Calculated properties

dihafnium silicide(100) (I4/mcm) (12.9 Å thick film) was studied in DFT (LDA), where its D(E) averaged from about 0.2 eV below to about 0.2 eV above E_F equals 0.640 states/eV per atom. Within DFT (LDA), Hf2TiC3 (P-3m1) is found to have a D(E) averaged from about 0.2 eV below to about 0.2 eV above E_F of 0.150 states/eV per atom. Pt2Mo-type VNi₂(100) (Immm) (6.3 Å thick film) was studied in DFT (LDA), where its D(E) averaged from about 0.2 eV below to about 0.2 eV above E_F equals 1.239 states/eV per atom. dimolybdenum nitride(101̄0) (P6₃/mmc) (7.5 Å thick film) was studied in DFT (PBE), where its D(E) averaged from about 0.2 eV below to about 0.2 eV above E_F equals 0.683 states/eV per atom. The (010) surface of TaNbAsP (Imm2) (5.1 Å film) was studied in DFT (PBEsol), where its D(E) averaged from about 0.2 eV below to about 0.2 eV above E_F equals 0.997 states/eV per atom. Within r²SCAN+rVV10, FeB-type titanium monosilicide(100) (9.8 Å thick film) is found to have a D(E) averaged from about 0.2 eV below to about 0.2 eV above E_F of 0.504 states/eV per atom. B31 nickel monosilicide(001) (11.1 Å thick film) was studied in DFT (PBEsol), where its D(E) averaged from about 0.2 eV below to about 0.2 eV above E_F equals 0.379 states/eV per atom. Within DFT (PBE), Co3Pd (Imm2) is found to have a D(E) averaged from about 0.2 eV below to about 0.2 eV above E_F of 0.914 states/eV per atom, a mean Fermi velocity ⟨v_F⟩ of 3.308 10⁵ m/s, a spin polarization near the Fermi level of -69.96 % and a maximum site-projected spin moment of 1.748 μB. Within DFT (PBEsol), a (100) film of WGeSi (about 8 Å thick, with V for the outermost Ge) is found to have a D(E) averaged from about 0.2 eV below to about 0.2 eV above E_F of 0.691 states/eV per atom, a spin polarization near the Fermi level of 21.30 % and a maximum site-projected spin moment of 0.975 μB. The (010) surface of ZrRuP (Pnma) (5.8 Å film) was studied in DFT (PBE), where its D(E) averaged from about 0.2 eV below to about 0.2 eV above E_F equals 0.657 states/eV per atom. Within LDA (VWN), fcc nickel(111) (12.2 Å thick film) is found to have a D(E) averaged from about 0.2 eV below to about 0.2 eV above E_F of 1.880 states/eV per atom, a spin polarization near the Fermi level of -80.95 % and a maximum site-projected spin moment of 0.700 μB. The (11-20) surface of NbWCN (P3m1) (8.7 Å film) was studied in DFT (PBEsol), where its D(E) averaged from about 0.2 eV below to about 0.2 eV above E_F equals 0.507 states/eV per atom.